* formation of surface-bound EtCp and one O adatom from the adsorbed ring species cyclo[C(CH2CH3)CHCH(O)CHCH] on Ru(10-11): harmonic transition-state theory on rev-vdW-DF2 (remark: this method missed its lab check on barriers) log₁₀ of the forward rate constant kf (s⁻¹) at 200 °C 7.6, log₁₀ of the forward rate constant kf (s⁻¹) at 300 °C 8.6, log₁₀ of the forward rate constant kf (s⁻¹) at 400 °C 9.4, log10 of the backward rate constant in site⁻¹ s⁻¹ at 300 °C and unit coverages -2.9
* dissociation of adsorbed CH3CH into CH3C* and H* on Si-terminated Mo3Si(110): harmonic transition-state theory on r2SCAN+rVV10//rev-vdW-DF2 (remark: the same calculation in rev-vdW-DF2 missed its lab check on barriers) log₁₀ of the forward rate constant kf (s⁻¹) at 200 °C 8.8, log₁₀ of the forward rate constant kf (s⁻¹) at 300 °C 9.6, log₁₀ of the forward rate constant kf (s⁻¹) at 400 °C 10.1, log10 of the backward rate constant in site⁻¹ s⁻¹ at 300 °C and unit coverages 11.1
* dissociation of adsorbed SiHN(CH3)2 into SiN(CH3)2* and H* on Si-terminated Mo5Si3(110): harmonic transition-state theory on optB88-vdW//rev-vdW-DF2 (remark: the same calculation in rev-vdW-DF2 missed its lab check on barriers) log₁₀ of the forward rate constant kf (s⁻¹) at 200 °C 8.5, log₁₀ of the forward rate constant kf (s⁻¹) at 300 °C 9.3, log₁₀ of the forward rate constant kf (s⁻¹) at 400 °C 9.9, log10 of the backward rate constant in site⁻¹ s⁻¹ at 300 °C and unit coverages 5.8
* decomposition of SiHCl3* to SiCl3* + H* over silicon-terminated tetragonal MoSi2(112) with preadsorbed oxygen (12.1 atoms/nm²), 1.24 nm² surface supercell: harmonic transition-state theory on rev-vdW-DF2 (remark: this method missed its lab check on clean surfaces' barriers; the surface itself rearranges; the layer has a lower arrangement that the search missed; may include a further rebuilding of the surface; only an estimate, as no saddle converged) log₁₀ of the forward rate constant kf (s⁻¹) at 200 °C 2.5, log₁₀ of the forward rate constant kf (s⁻¹) at 300 °C 4.1, log₁₀ of the forward rate constant kf (s⁻¹) at 400 °C 5.2
* Mo(NH)I3* → Mo(NH)I2* + I* on the Mo/N-terminated β-Mo2N(001) surface: harmonic transition-state theory on rev-vdW-DF2 (remark: this method missed its lab check on barriers; the program warned about an electronic state) log₁₀ of the forward rate constant kf (s⁻¹) at 200 °C 12.3, log₁₀ of the forward rate constant kf (s⁻¹) at 300 °C 12.3, log₁₀ of the forward rate constant kf (s⁻¹) at 400 °C 12.3, log10 of the backward rate constant in site⁻¹ s⁻¹ at 300 °C and unit coverages 6.8
* elementary step SiCl2(CH3)2* + * → SiCl2CH3* + CH3* on W(110): harmonic transition-state theory on RPBE//rev-vdW-DF2 (remark: a lower path, on which other bonds change too, may exist; the reactant is unbound in this method, so this means little) log₁₀ of the forward rate constant kf (s⁻¹) at 200 °C -0.1, log₁₀ of the forward rate constant kf (s⁻¹) at 300 °C 1.9, log₁₀ of the forward rate constant kf (s⁻¹) at 400 °C 3.4
* the reaction Al(C2H5)3Br* → Al(C2H5)3* + Br* on Al-terminated Al3Ta(110): harmonic transition-state theory on rev-vdW-DF2 (remark: this method missed its lab check on barriers; the barrier may be too low, as DFT didn't follow the whole path) log₁₀ of the forward rate constant kf (s⁻¹) at 200 °C 8.7, log₁₀ of the forward rate constant kf (s⁻¹) at 300 °C 9.4, log₁₀ of the forward rate constant kf (s⁻¹) at 400 °C 9.9, log10 of the backward rate constant in site⁻¹ s⁻¹ at 300 °C and unit coverages 7.0
* N(CH3)2* → CH3NCH2* + H* on the Si-terminated C54-TiSi2(111) surface: harmonic transition-state theory on r2SCAN+rVV10//rev-vdW-DF2 (remark: the same calculation in rev-vdW-DF2 missed its lab check on barriers) log₁₀ of the forward rate constant kf (s⁻¹) at 200 °C 0.6, log₁₀ of the forward rate constant kf (s⁻¹) at 300 °C 2.8, log₁₀ of the forward rate constant kf (s⁻¹) at 400 °C 4.3, log10 of the backward rate constant in site⁻¹ s⁻¹ at 300 °C and unit coverages 3.2
* elementary step CHCO* + * → CH* + CO* on Ir(211): harmonic transition-state theory on rev-vdW-DF2 (remark: this method missed its lab check on barriers) log₁₀ of the forward rate constant kf (s⁻¹) at 200 °C 9.1, log₁₀ of the forward rate constant kf (s⁻¹) at 300 °C 10.0, log₁₀ of the forward rate constant kf (s⁻¹) at 400 °C 10.6, log10 of the backward rate constant in site⁻¹ s⁻¹ at 300 °C and unit coverages -1.3
* the reaction MoO2Br2* + H* → MoO2Br* + HBr* on Mo(110): harmonic transition-state theory on RPBE//rev-vdW-DF2 (remark: only an estimate, as no saddle converged) log10 of the forward rate coefficient in s⁻¹ per surface site at 200 °C, for unit coverages of the reactants -9.1, log10 of the forward rate coefficient in s⁻¹ per surface site at 300 °C, for unit coverages of the reactants -5.0, log10 of the forward rate coefficient in s⁻¹ per surface site at 400 °C, for unit coverages of the reactants -2.0
* Langmuir–Hinshelwood step cyclo[CCCH2CH2CHCHCH2CH](a) + O(a) → cyclo[CCCH2CHCHCHCH2CH](a) + OH(a) over Rh(211): harmonic transition-state theory on optB88-vdW//rev-vdW-DF2 (remark: the same calculation in rev-vdW-DF2 missed its lab check on barriers) log10 of the forward rate coefficient in s⁻¹ per surface site at 200 °C, for unit coverages of the reactants -1.6, log10 of the forward rate coefficient in s⁻¹ per surface site at 300 °C, for unit coverages of the reactants 1.0, log10 of the forward rate coefficient in s⁻¹ per surface site at 400 °C, for unit coverages of the reactants 2.8, log10 of the backward rate constant in site⁻¹ s⁻¹ at 300 °C and unit coverages -1.0
* loss of a C atom from CNH2* to the Hf/N-terminated HfN(100) surface, leaving NH2* + C*: harmonic transition-state theory on RPBE//rev-vdW-DF2 (remark: the program warned about an electronic state) log₁₀ of the forward rate constant kf (s⁻¹) at 200 °C 8.9, log₁₀ of the forward rate constant kf (s⁻¹) at 300 °C 9.7, log₁₀ of the forward rate constant kf (s⁻¹) at 400 °C 10.2, log10 of the backward rate constant in site⁻¹ s⁻¹ at 300 °C and unit coverages 0.8
* dissociation of adsorbed CH3N(CH2)CH2O into adsorbed CH3N(CH2)CH2 and O on Cu(111): harmonic transition-state theory on r2SCAN+rVV10//rev-vdW-DF2 (remark: the same calculation in rev-vdW-DF2 missed its lab check on barriers; no saddle was found on the path) log₁₀ of the forward rate constant kf (s⁻¹) at 200 °C 7.3, log₁₀ of the forward rate constant kf (s⁻¹) at 300 °C 8.6, log₁₀ of the forward rate constant kf (s⁻¹) at 400 °C 9.5, log10 of the backward rate constant in site⁻¹ s⁻¹ at 300 °C and unit coverages 12.2
* scission of CH3CCH* into CH2CCH* and H* on the (011) face of PtSi terminated by Si (axes b < a < c): harmonic transition-state theory on r2SCAN+rVV10//rev-vdW-DF2 (remark: the same calculation in rev-vdW-DF2 missed its lab check on barriers; no saddle, as the path falls straight to the products) log₁₀ of the forward rate constant kf (s⁻¹) at 200 °C -1.4, log₁₀ of the forward rate constant kf (s⁻¹) at 300 °C 1.2, log₁₀ of the forward rate constant kf (s⁻¹) at 400 °C 3.0, log10 of the backward rate constant in site⁻¹ s⁻¹ at 300 °C and unit coverages 3.1, log10 γ at 300 °C, γ = reaction probability per gas-surface collision 0.0
* reaction EtCpH* → (EtCp)* + H* on Ni/Si-terminated NiSi(010) (axes b < a < c), EtCpH: 1-ethylcyclopentadiene: harmonic transition-state theory on rev-vdW-DF2 (remark: this method missed its lab check on barriers) log₁₀ of the forward rate constant kf (s⁻¹) at 200 °C 4.6, log₁₀ of the forward rate constant kf (s⁻¹) at 300 °C 6.2, log₁₀ of the forward rate constant kf (s⁻¹) at 400 °C 7.3, log10 of the backward rate constant in site⁻¹ s⁻¹ at 300 °C and unit coverages 6.0, log10 γ at 300 °C, γ = reaction probability per gas-surface collision 0.0
* dissociation of adsorbed Si2H6 into 2 adsorbed SiH3 on the Si-terminated TaSi2(10-12) surface: harmonic transition-state theory on optB88-vdW//rev-vdW-DF2 (remark: the same calculation in rev-vdW-DF2 missed its lab check on barriers; an adsorbate has partly split; it probably has a faster way to split; no saddle, as the path falls straight to the products) log₁₀ of the forward rate constant kf (s⁻¹) at 200 °C 9.8, log₁₀ of the forward rate constant kf (s⁻¹) at 300 °C 10.2, log₁₀ of the forward rate constant kf (s⁻¹) at 400 °C 10.6